DFT results

Formula; Space group; Case; Theory; Remark; Result
rhombohedral TiTa2NbMo4; #166; (11-20) slab, 4.5 Å thick film; PBEsol; -; vacuum work function 4.59 eV
monoclinic Pt4Ni4Ge5Si3; #8; Fe replacing Ni (FeNi) (next to 3 Ge and 3 Si), site fraction 1/8; HSE06; -; electronic density of states near the Fermi level (within about 0.4 eV) 0.225 states/eV per atom
rock salt tin(II) telluride; #225; Nb replacing Sn (NbSn), site fraction 1/16; HISS; -; "total spin magnetic moment of the cell 3 μB; highest spin moment of any atom 2.329 μB"
tetragonal Yb2MnSe4; #141; Cr replacing Mn (CrMn), site fraction 1/4; MS-B86bl; 4f moments left out; "electronic density of states near the Fermi level (within about 0.4 eV) 0.134 states/eV per atom; DOS spin polarization near E_F 98.21 %; total spin magnetic moment of the cell 19 μB; highest spin moment of any atom 4.335 μB"